Simulation summary

RPBE + dilute-defect thermodynamics predicts that Al₃Ni [Pnma, orthorhombic] (0.2 atomic percent excess aluminum) (remark: the same calculation in r2SCAN missed its lab check on diffusion in compounds; a lower path may exist) has an effective activation energy at 300 °C of diffusion by the Ni vacancy, formation plus migration (along c) of 2.38 eV, an effective activation energy at 300 °C of diffusion by the Al antisite-vacancy pair, formation plus migration (along c) of 2.65 eV and an effective activation energy at 300 °C of diffusion by the Ni antisite-vacancy pair, formation plus migration (along c) of 4.82 eV.